Computed values

PET-OMAD-S (machine-learned potential) gives rhombohedral GaAl7N4P4 in R3m a cell volume per atom of 15.0 A^3/atom. PBEsol predicts that tetragonal Ag2TeI4 in I4/m ((100) biaxial strain, ε = -1.6%) has a cell volume per atom of 33.8 A^3/atom.